Simulation summary

PBEsol on r2SCAN geometries run on an extra In atom in amorphous Si2N2O, charge 0, mean over cells' lowest sites (remark: not checked against measurements; a learned potential made the glass; charge or spin leaves the guest in some cells; the guest binds to a flaw of the glass in some cells) finished: solution energy with respect to elemental bulk In = 1.78 eV, solution energy relative to a free indium atom = -0.95 eV